DFT results

* amorphous Ge21In15Te64: r2SCAN+rVV10 (remark: a learned potential made the glass) harmonic heat capacity at 500 K 0.216 kJ/(kg K), harmonic heat capacity at 600 K 0.217 kJ/(kg K)
* W₀.₅₁Zr₀.₁₃B₀.₃₆ metallic glass: DFT (r2SCAN) (remark: a learned potential made the glass) harmonic heat capacity at 100 K 0.106 kJ/(kg K), harmonic heat capacity at 150 K 0.138 kJ/(kg K), harmonic heat capacity at 200 K 0.159 kJ/(kg K), harmonic heat capacity at 250 K 0.175 kJ/(kg K), harmonic heat capacity at room temperature 0.187 kJ/(kg K), harmonic heat capacity at 400 K 0.201 kJ/(kg K)
* amorphous aluminum hafnium oxynitride (Hf/(Al+Hf) = 0.18, N/(N+O) = 0.48): r2SCAN+rVV10 (remark: a learned potential made the glass) harmonic heat capacity at 100 K 0.156 kJ/(kg K), harmonic heat capacity at 150 K 0.266 kJ/(kg K), harmonic heat capacity at 200 K 0.364 kJ/(kg K), harmonic heat capacity at 250 K 0.445 kJ/(kg K), harmonic heat capacity at room temperature 0.509 kJ/(kg K), harmonic heat capacity at 400 K 0.597 kJ/(kg K)
* a-Ge₀.₂₁Sb₀.₂₃Te₀.₅₆: r2SCAN+rVV10 (remark: a learned potential made the glass) harmonic heat capacity at 100 K 0.179 kJ/(kg K), harmonic heat capacity at 150 K 0.198 kJ/(kg K), harmonic heat capacity at 200 K 0.206 kJ/(kg K), harmonic heat capacity at 250 K 0.210 kJ/(kg K), harmonic heat capacity at room temperature 0.212 kJ/(kg K), harmonic heat capacity at 400 K 0.214 kJ/(kg K)
* a-PbO–Bi₂O₃–Al₂O₃–SiO₂ (54.8 mol% PbO, 18.3 mol% Bi₂O₃, 9.1 mol% Al₂O₃, 17.8 mol% SiO₂): r2SCAN+rVV10 (remark: a learned potential made the glass) harmonic heat capacity at 100 K 0.142 kJ/(kg K), harmonic heat capacity at 150 K 0.185 kJ/(kg K), harmonic heat capacity at 200 K 0.217 kJ/(kg K), harmonic heat capacity at 250 K 0.241 kJ/(kg K), harmonic heat capacity at room temperature 0.259 kJ/(kg K), harmonic heat capacity at 400 K 0.282 kJ/(kg K)
* amorphous Si89Zr11 oxynitride with 40% N: r2SCAN+rVV10 (remark: a learned potential made the glass) harmonic heat capacity at 500 K 0.867 kJ/(kg K), harmonic heat capacity at 600 K 0.925 kJ/(kg K)
* a-Zn₀.₇₁Ga₀.₁₅In₀.₁₄Ox: r2SCAN+rVV10 (remark: a learned potential made the glass) harmonic heat capacity at 100 K 0.221 kJ/(kg K), harmonic heat capacity at 150 K 0.312 kJ/(kg K), harmonic heat capacity at 200 K 0.381 kJ/(kg K), harmonic heat capacity at 250 K 0.430 kJ/(kg K), harmonic heat capacity at room temperature 0.466 kJ/(kg K), harmonic heat capacity at 400 K 0.510 kJ/(kg K)
* a-Al₀.₆₆Si₀.₃₄O₁.₆₇: r2SCAN+rVV10 (remark: a learned potential made the glass) harmonic heat capacity at 100 K 0.237 kJ/(kg K), harmonic heat capacity at 150 K 0.404 kJ/(kg K), harmonic heat capacity at 200 K 0.549 kJ/(kg K), harmonic heat capacity at 250 K 0.670 kJ/(kg K), harmonic heat capacity at room temperature 0.768 kJ/(kg K), harmonic heat capacity at 400 K 0.909 kJ/(kg K)
* amorphous silicon magnesium oxynitride (Mg/(Si+Mg) = 0.29, N/(N+O) = 0.66): r2SCAN+rVV10 (remark: a learned potential made the glass) harmonic heat capacity at 100 K 0.211 kJ/(kg K), harmonic heat capacity at 150 K 0.376 kJ/(kg K), harmonic heat capacity at 200 K 0.521 kJ/(kg K), harmonic heat capacity at 250 K 0.644 kJ/(kg K), harmonic heat capacity at room temperature 0.746 kJ/(kg K), harmonic heat capacity at 400 K 0.894 kJ/(kg K)
* Fe-P metallic glass (25 at.% P, balance Fe): DFT (r2SCAN) (remark: a learned potential made the glass) harmonic heat capacity at 100 K 0.250 kJ/(kg K), harmonic heat capacity at 150 K 0.347 kJ/(kg K), harmonic heat capacity at 200 K 0.401 kJ/(kg K), harmonic heat capacity at 250 K 0.432 kJ/(kg K), harmonic heat capacity at room temperature 0.452 kJ/(kg K), harmonic heat capacity at 400 K 0.472 kJ/(kg K)
* a-Hf₀.₈₂Si₀.₁₃Y₀.₀₅O₁.₉₈: r2SCAN+rVV10 (remark: a learned potential made the glass) harmonic heat capacity at 500 K 0.351 kJ/(kg K), harmonic heat capacity at 600 K 0.364 kJ/(kg K)
* Fe₀.₈₃Ni₀.₀₇B₀.₁ metallic glass: DFT (r2SCAN) (remark: a learned potential made the glass) harmonic heat capacity at 100 K 0.239 kJ/(kg K), harmonic heat capacity at 150 K 0.331 kJ/(kg K), harmonic heat capacity at 200 K 0.383 kJ/(kg K), harmonic heat capacity at 250 K 0.413 kJ/(kg K), harmonic heat capacity at room temperature 0.432 kJ/(kg K), harmonic heat capacity at 400 K 0.453 kJ/(kg K)